Computed values

LAK on r2SCAN geometries gives an O atom (bonded to 1 In, 1 Ga and 1 Zn at 1.84 to 2.04 Å) in reduced-density amorphous InGaZnO4 (ρ = 4.75 g cm⁻³) (pristine structure from quench run 4) (remark: such values missed their lab check; a learned potential made the glass) a C_Q (e²qQ/h) of ¹⁷O of 4.52 MHz.